Computed values

## orthorhombic lithium magnesium chloride Li2MgCl4 (Cmmm, No. 65)
TM results
calculated direct band gap: 6.233 eV